Computed values

| formula | symmetry | theory | result |
|---|---|---|---|
| Sr4SiAs4 | P-43n | r2SCAN+rVV10 | ⟨q_Bader⟩(Sr) 1.43 e; ⟨q_Bader⟩(Si) 0.93 e; ⟨q_Bader⟩(As) -1.66 e |
| V4Mn5Fe | P4/mmm, no. 123 | r2SCAN | shortest V–Mn distance 2.53 angstrom; shortest Mn–Fe distance 2.58 angstrom |
| La2NiRh4Sn3 | P-4m2, no. 115 | r2SCAN | occupation n_4d per Rh atom 8.5; mean energy of the filled rhodium 4d states measured from the Fermi level -2.42 eV; occupation n_5s per Sn atom 1.3; mean energy of the filled tin 5s states measured from the Fermi level -8.00 eV; occupation n_5p per Sn atom 2.6; mean energy of the filled tin 5p states measured from the Fermi level -3.10 eV |
| Cu2MnGaTe4 | I-42m, no. 121 | r2SCAN+rVV10 | occupation n_4p per Ga atom 1.9; occupation n_5s per Te atom 1.8; mean energy of the filled tellurium 5s states measured from the Fermi level -11.36 eV; occupation n_5p per Te atom 4.6; mean energy of the filled tellurium 5p states measured from the Fermi level -2.85 eV |